According to r²SCAN, Re₅Ga (space group Cmmm, #65) has a N(E) within ~0.2 eV of E_F of 0.891 states/eV per atom.
At the HSE06 level, TiGaSi (space group Cmcm, #63) (under 9 GPa pressure) shows a N(E) within ~0.2 eV of E_F of 0.316 states/eV per atom.
At the optB88-vdW level, Ta₃InB (space group Pm3̄m, #221) (with the lattice vectors of Zr₃InB) shows a N(E) within ~0.2 eV of E_F of 1.298 states/eV per atom.
At the HSE06 level, SrNiGa₃ (space group I4mm, #107) shows a N(E) within ~0.2 eV of E_F of 0.373 states/eV per atom.
According to WC, copper disulfide (CuS₂) (space group Pnnm, #58) has a N(E) within ~0.2 eV of E_F of 0.430 states/eV per atom.
At the HSE06 level, HfTi₂O (space group Cmmm, #65) shows a N(E) within ~0.2 eV of E_F of 0.330 states/eV per atom and an average v_F of 4.899 10⁵ m/s.
According to TM, ZrPd₂Cd (space group Fm3̄m, #225) (with the lattice vectors of ZrPd₂In) has a N(E) within ~0.2 eV of E_F of 0.662 states/eV per atom and an average v_F of 4.867 10⁵ m/s.
At the HSE06 level, La5Ag (space group P4/mmm) (+3% biaxial strain in the (110) plane, other dimensions held) shows a N(E) within ~0.2 eV of E_F of 1.436 states/eV per atom, a strain-induced change in total energy of 11.35 meV per atom and an average in-plane stress (tensile positive) of 1.607 GPa.
At the PBEsol level, HfZrV₂Si₂ (space group I4mm, #107) (with the lattice vectors of HfZrNb₂Si₂) shows a N(E) within ~0.2 eV of E_F of 0.616 states/eV per atom.
At the PBEsol level, CoNiSn₂ (space group P3̄m1, #164) shows a N(E) within ~0.2 eV of E_F of 0.615 states/eV per atom, an average v_F of 5.539 10⁵ m/s, a G_VRH of 54.84 GPa, an E_Hill of 144.8 GPa, an elastic tensor component C11 of 179.6 GPa and an elastic tensor component C12 of 117.1 GPa.
According to PBEsol+SOC, Ag₄SnSb (space group P4/mmm, #123) (+0.5% biaxial strain parallel to (110)) has a N(E) within ~0.2 eV of E_F of 0.331 states/eV per atom.
At the LDA level, MgHfPtPd (space group F-43m) shows a N(E) within ~0.2 eV of E_F of 0.545 states/eV per atom and an average v_F of 6.075 10⁵ m/s.